First-principles data

[v2-sregTM] La2MgO4 in Cmce, (110) slab, film 7.5 angstroms in thickness: electron affinity = 1.48 eV
[HSE12s] TlPO3 in P21/c, (001) slab, film 18.1 angstroms in thickness: electron affinity = 2.32 eV